compound & symmetry & functional & remark & result \\
\hline
ThCoB & P4/nmm, #129 & r²SCAN & the magnetic order is undecided & maximum local moment m$_{max}$ 0.07 μ_B; magnetisation μ$_{0M}$ 0.07 T; magnitude of the spin polarisation of the Fermi-level density of states 51 % \\
LuVN2 & P63/mmc & r²SCAN & - & maximum local moment m$_{max}$ 0.48 μ_B; magnetisation μ$_{0M}$ 0.00 T; min(E$_{non}$-FM) − E$_{FM}$ -3 meV per magnetic atom \\
LaScGe & I4/mmm, #139 & r²SCAN & - & maximum local moment m$_{max}$ 0.26 μ_B; magnetisation μ$_{0M}$ 0.15 T; magnitude of the spin polarisation of the Fermi-level density of states 61 % \\
YMgSn & Pnma, #62 & r²SCAN & - & maximum local moment m$_{max}$ 0.22 μ_B; magnetisation μ$_{0M}$ 0.09 T; magnitude of the spin polarisation of the Fermi-level density of states 1 %; min(E$_{non}$-FM) − E$_{FM}$ 12 meV per magnetic atom \\
Sr$_2$TaReO$_6$ & Fm$\bar{3}$m, #225 & GGA-PBEsol & - & maximum local moment m$_{max}$ 0.42 μ_B; magnetisation μ$_{0M}$ 0.08 T; magnitude of the spin polarisation of the Fermi-level density of states 2 %; min(E$_{non}$-FM) − E$_{FM}$ 6 meV per magnetic atom \\
Fe$_2$PtCu & P4/mmm, #123 & r²SCAN & - & maximum local moment m$_{max}$ 3.11 μ_B; magnetisation μ$_{0M}$ 1.43 T; magnitude of the spin polarisation of the Fermi-level density of states 45 %; min(E$_{non}$-FM) − E$_{FM}$ 71 meV per magnetic atom \\
RbEuS2 & R-3m & r²SCAN & the magnetic order is undecided & maximum local moment m$_{max}$ 6.33 μ_B; magnetisation μ$_{0M}$ 0.60 T; magnitude of the spin polarisation of the Fermi-level density of states 100 %; min(E$_{non}$-FM) − E$_{FM}$ 0.0 meV per magnetic atom \\
rutile palladium(IV) oxide & - & r²SCAN & the magnetic order is undecided & maximum local moment m$_{max}$ 0.05 μ_B; magnetisation μ$_{0M}$ 0.05 T; magnitude of the spin polarisation of the Fermi-level density of states 29 %; min(E$_{non}$-FM) − E$_{FM}$ 0.0 meV per magnetic atom \\
TiVBe$_2$Si$_2$ & P$\bar{3}$m1, #164 & r²SCAN & the magnetic order is undecided & maximum local moment m$_{max}$ 0.58 μ_B; magnetisation μ$_{0M}$ 0.00 T; magnitude of the spin polarisation of the Fermi-level density of states 0.0 %; min(E$_{non}$-FM) − E$_{FM}$ -4 meV per magnetic atom \\
Na$_2$NiF$_5$ & P4/m, #83 & r2SCAN+U & - & maximum local moment m$_{max}$ 0.90 μ_B; magnetisation μ$_{0M}$ 0.00 T; min(E$_{non}$-FM) − E$_{FM}$ -92 meV per magnetic atom \\
L10 VIr & P4/mmm & r²SCAN & - & maximum local moment m$_{max}$ 0.67 μ_B; magnetisation μ$_{0M}$ 0.00 T; magnitude of the spin polarisation of the Fermi-level density of states 0.0 %; min(E$_{non}$-FM) − E$_{FM}$ -15 meV per magnetic atom \\
Y$_5$RuGa & C2, #5 & r²SCAN & - & maximum local moment m$_{max}$ 0.06 μ_B; magnetisation μ$_{0M}$ 0.02 T; magnitude of the spin polarisation of the Fermi-level density of states 3 %; min(E$_{non}$-FM) − E$_{FM}$ 5 meV per magnetic atom \\
Th$_3$Sb$_2$Te & P4/mmm, #123 & r²SCAN & - & maximum local moment m$_{max}$ 0.35 μ_B; magnetisation μ$_{0M}$ 0.04 T; magnitude of the spin polarisation of the Fermi-level density of states 7 %; min(E$_{non}$-FM) − E$_{FM}$ 14 meV per magnetic atom \\
hexagonal FeInO$_3$ & P6$_3$/mmc, #194 & r2SCAN+U & - & maximum local moment m$_{max}$ 3.84 μ_B; magnetisation μ$_{0M}$ 0.00 T; min(E$_{non}$-FM) − E$_{FM}$ -189 meV per magnetic atom \\
Rh$_2$PtIn & I4/mmm, #139 & r²SCAN & - & maximum local moment m$_{max}$ 0.32 μ_B; magnetisation μ$_{0M}$ 0.16 T; magnitude of the spin polarisation of the Fermi-level density of states 26 %; min(E$_{non}$-FM) − E$_{FM}$ 4 meV per magnetic atom \\
Th2O2Te & I4/mmm & r2SCAN+rVV10 & - & maximum local moment m$_{max}$ 0.03 μ_B; magnetisation μ$_{0M}$ 0.04 T; magnitude of the spin polarisation of the Fermi-level density of states 57 % \\
Zr$_2$CoAs$_2$ & P6$_3$/mmc, #194 & r²SCAN & - & maximum local moment m$_{max}$ 0.93 μ_B; magnetisation μ$_{0M}$ 0.00 T; magnitude of the spin polarisation of the Fermi-level density of states 0.0 %; min(E$_{non}$-FM) − E$_{FM}$ -6 meV per magnetic atom \\
ScCrB$_4$ & Cmmm, #65 & r²SCAN & - & maximum local moment m$_{max}$ 1.46 μ_B; magnetisation μ$_{0M}$ 0.00 T; magnitude of the spin polarisation of the Fermi-level density of states 0.0 %; min(E$_{non}$-FM) − E$_{FM}$ -174 meV per magnetic atom \\
VMoPt & P4/mmm, #123 & r²SCAN & - & maximum local moment m$_{max}$ 1.85 μ_B; magnetisation μ$_{0M}$ 0.39 T; magnitude of the spin polarisation of the Fermi-level density of states 25 %; min(E$_{non}$-FM) − E$_{FM}$ 11 meV per magnetic atom \\
GaThN & P4/nmm, #129 & r2SCAN+rVV10 & - & maximum local moment m$_{max}$ 0.15 μ_B; magnetisation μ$_{0M}$ 0.00 T; magnitude of the spin polarisation of the Fermi-level density of states 0.0 %; min(E$_{non}$-FM) − E$_{FM}$ -30 meV per magnetic atom \\
NbBr$_2$F$_2$ & I4/mmm, #139 & rev-vdW-DF2 & - & maximum local moment m$_{max}$ 0.42 μ_B; magnetisation μ$_{0M}$ 0.00 T; magnitude of the spin polarisation of the Fermi-level density of states 0.0 %; min(E$_{non}$-FM) − E$_{FM}$ -14 meV per magnetic atom \\
Ba2NbO2F3 & I-4m2 & r2SCAN+rVV10 & - & maximum local moment m$_{max}$ 0.77 μ_B; magnetisation μ$_{0M}$ 0.00 T; magnitude of the spin polarisation of the Fermi-level density of states 0.0 %; min(E$_{non}$-FM) − E$_{FM}$ -107 meV per magnetic atom \\
Li$_4$Sr$_3$Ge$_2$As$_2$ & Immm, #71 & r2SCAN+rVV10 & - & maximum local moment m$_{max}$ 0.11 μ_B; magnetisation μ$_{0M}$ 0.00 T; min(E$_{non}$-FM) − E$_{FM}$ -29 meV per magnetic atom \\
CaMnSn & P4/nmm, #129 & r2SCAN+rVV10 & - & maximum local moment m$_{max}$ 4.11 μ_B; magnetisation μ$_{0M}$ 0.00 T; min(E$_{non}$-FM) − E$_{FM}$ -226 meV per magnetic atom \\